First-principles data

Ca2AsBr (R-3m) by DFT (LDA) -> formation energy per atom -1.7 eV per atom